First-principles data

Formula, System, Method, Remark, Bader charge of the attacked Si [e], Bader charge of the leaving Si [e]
hydrogenated amorphous silicon (a-Si:H) containing 10% hydrogen (H12Si108 supercell), "reaction Si-Si + HBr → Si-Br + H-Si of one molecule with one Si-Si bond, at one 2.33 Å bond picked for a low transition state, with the attacked Si bonded to 4 Si, and the leaving Si to 4 Si at angles of 89°, 111° and 134° to the bond, before the molecule comes", r2SCAN+rVV10, a learned potential made the glass, 0.02, 0.10